Computed values

hydroxylated α-cristobalite SiO₂(101) (4.9 OH/nm², as single silanols) with 1.2 HF/nm² added, recoil ejection of H2O from the surface, H₂O given 0.8522 eV along the outward surface normal as one unit, without covalent bonds to the substrate, H 0.12 Å beneath the top atom, 1.63 nm² cell, T = 0 K, one MD run by r2SCAN molecular dynamics (remark: may be off, as the trajectory didn't conserve energy well) -> change in H₂O height from 0 to 17.8 fs 0.52 Å, change in H₂O height from 0 to 37.3 fs 1.03 Å, change in H₂O height from 0 to 59.8 fs 1.51 Å, change in H₂O height from 0 to 88.3 fs 2.02 Å